Simulation summary

When a pair made of substitutional boron on the aluminum site and substitutional boron on the aluminum site in wurtzite AlN (space group P6₃mc) (charge +1, spin 1/2, about C1 symmetry, nucleus: Al with 4 N at 1.87 to 1.94 Å, 1.94 Å from the atom with the most spin) is calculated with r2SCAN on HSE06 geometries, the ²⁷Al quadrupolar coupling constant is 5.18 MHz and the net unpaired spin inside the atomic Voronoi polyhedron is -0.002 electrons.